Simulation summary

Calculations on H in an interstitial position in Si (charge 0, spin 1/2, about D3d symmetry, nucleus: Si with 1 H at 1.62 Å and 3 Si at 2.32 Å, with the most spin, mean of 2 alike) with r2SCAN on HSE06 geometries (remark: this charge is never the stable one; probably depends on the cell's size) yield an atomic spin population (Voronoi partitioning) of 0.157 electrons.

Calculations on Ta in an interstitial position in monoclinic HfO2 (charge 0, spin 1/2, about C1 symmetry, nucleus: Hf with 7 O at 2.02 to 2.23 Å, 3.35 Å from the atom with the most spin) with HSE06 hybrid DFT yield an atomic spin population (Voronoi partitioning) of 0.001 electrons.

With PBEsol on HSE06 geometries, we obtain for a pair made of a C vacancy and a Si vacancy in 4H-SiC (4H polytype, charge +1, spin 3/2, on the hexagonal site of C and the hexagonal site of Si, about C3v symmetry, nucleus: Si with 4 C at 1.85 to 1.89 Å, 1.85 Å from the atom with the most spin, mean of 3 alike) (remark: a state with opposed spins is lower; not HSE06's ground state; not a gapped ground state in this method) an atomic spin population (Voronoi partitioning) of 0.012 electrons.

With r2SCAN on HSE06 geometries, we obtain for Ta in an interstitial position in beta-Si3N4 (charge +2, spin 3/2, about S6 symmetry, nucleus: Si with 4 N at 1.70 to 1.78 Å, 2.85 Å from the atom with the most spin, mean of 6 alike) an atomic spin population (Voronoi partitioning) of 0.027 electrons.

Calculations on a substitutional Zn impurity at the Si site in α-quartz SiO2 (charge -1, spin 1/2, about C2 symmetry, nucleus: Si with 4 O at 1.60 to 1.61 Å, 4.1 Å from the atom with the most spin, mean of 2 alike) with PBEsol on HSE06 geometries yield an atomic spin population (Voronoi partitioning) of 0.001 electrons.